Compound & Space group & Case & Theory & Remark & Result & measured \\
\hline
La2Au & Pnma & - & r2SCAN meta-GGA & - & E_form -0.63 eV per atom & - \\
WFeB3 & Cmcm & - & the learned potential PET-OMATPES, at its own relaxed structure and not DFT's & - & volume after relaxation with a machine learning potential 9.02 Å3/atom; formation energy from a machine learning potential at its own optimized geometries -0.114 eV per atom; MLIP energy above competing phases (MLIP-relaxed structures) 198 meV per atom & - \\
Eu2LuBe2Si4 & Amm2 & - & r2SCAN meta-GGA & - & magnetic moment per atom 1.62 μ_B/atom & - \\
Li4WO5 & P-1 & - & r2SCAN meta-GGA & - & rigidity modulus 61.4 GPa; Young's modulus 151 GPa & - \\
AlB2-type ScZn2 & - & - & DFT (PBE) & - & rigidity modulus 51.3 GPa; Young's modulus 126 GPa & - \\
Ba2TbO3I & P4/nmm & - & HSE06 hybrid DFT & 4f levels left out & calculated bandgap energy 4.56 eV & - \\
Ba3Sn2O5(OH)4 & C2/m & - & r²SCAN+rVV10 & - & B_0 108 GPa & - \\
Mg2Pt2Zn & I4/mmm & - & r2SCAN meta-GGA & - & mean atomic volume 15.8 Å3/atom & - \\
alpha-Pb2BiVO6 & - & - & r²SCAN+rVV10 & - & magnetic moment per atom 0.00 μ_B/atom & - \\
RbMnF4 & R-3 & - & DFT (PBE) & - & max. atomic moment 3.09 Bohr magnetons; saturation magnetization 0.44 T; min(E_non-FM) − E_FM 9 meV per magnetic atom & RbMnF4 (phase not stated): ordered moment 2.97 μB (for Mn, 1.5 K, neutron powder diffraction) \\
MgZrCu2 & P4/mmm & NM calculation & r2SCAN meta-GGA & - & E_form -0.06 eV per atom & - \\
Mn2CuH5 & Imm2 & - & r2SCAN meta-GGA & - & max. atomic moment 2.55 Bohr magnetons; saturation magnetization 1.29 T; Fermi-level spin polarization magnitude 81 %; min(E_non-FM) − E_FM 24 meV per magnetic atom & - \\
RbLi2YF6 & P4/mmm & - & r2SCAN meta-GGA & - & mean atomic volume 11.3 Å3/atom & - \\
B3C2N3 & Imm2 & - & r²SCANh & - & mean atomic volume 9.3 Å3/atom & - \\
LiTl2FeCl6 & P21/c & - & r²SCAN+U+rVV10 & - & D_calc 4.87 g cm⁻³ & - \\
PbEu2I6 & P42/m & - & r2SCAN meta-GGA & - & D_calc 3.57 g cm⁻³; formation energy ΔE_cp relative to the most competing phases 19 meV per atom; energy of cohesion 3.12 eV per atom & - \\
C2NS2Cl3 & P-1 & - & PBE+D3 & - & E_form -0.02 eV per atom & - \\
antimony pentoxide & I-4 & - & r2SCAN meta-GGA & - & magnetic moment per atom 0.00 μ_B/atom & - \\
Na3Sr9P7 & P-6 & - & HSE06 hybrid DFT & - & calculated bandgap energy 1.77 eV & - \\
Ca3U2Cl12 & P-3 & element: Cl & r²SCAN+rVV10 & - & principal EFG component V_zz at Cl -4.07 10²¹ V/m²; EFG asymmetry parameter η at Cl 0.81; ³⁵Cl NQCC 8.04 MHz; chlorine-35 nuclear quadrupole resonance (NQR) frequency 4.44 MHz & - \\
CrMoO4 & Cmmm & - & PBEsol+DMFT at 600 K & - & relative spectral weight of the magnetic ions at the poorer edge of that gap 0.0 % & - \\
KNaAg3F5 & R3m & - & r²SCAN+U & - & calculated smallest valence-to-conduction band separation at the same k-point 1.35 eV & - \\
Lu3ScO6 & R-3 & - & DFT (PBEsol) & - & D_calc 8.38 g cm⁻³ & - \\
YZrF7 & Imma & - & DFT (PBE) & - & mean atomic volume 21.6 Å3/atom & - \\